{"formula": "wurtzite ZnO", "case": "Zn vacancy, charge +1, spin 3/2, about C3v symmetry, nucleus: Zn with 4 O at 1.96 to 1.98 Å, 3.58 Å from the atom with the most spin, mean of 3 alike", "xc": "HSE06", "remark": "the isotropic part lacks core polarization", "⁶⁷Zn principal hyperfine coupling constant (smallest in magnitude) [MHz]": -0.54, "middle ⁶⁷Zn A-tensor principal value (ordered by magnitude) [MHz]": -0.64, "⁶⁷Zn HFC tensor eigenvalue of greatest magnitude [MHz]": -0.71}
{"formula": "InGaZnO₄", "sg": "P2/m", "case": "complex formed by a Zn-on-Ga antisite defect and H at an interstitial site, Ga and Zn ordered in rows, charge +1, spin 1/2, about C1 symmetry, nucleus: Zn with 5 O at 1.93 to 2.17 Å, part of the defect, 2.06 Å from the atom with the most spin", "xc": "HSE06", "remark": "the isotropic part lacks core polarization", "⁶⁷Zn principal hyperfine coupling constant (smallest in magnitude) [MHz]": -12.1, "middle ⁶⁷Zn A-tensor principal value (ordered by magnitude) [MHz]": -13.0, "⁶⁷Zn HFC tensor eigenvalue of greatest magnitude [MHz]": -14.6}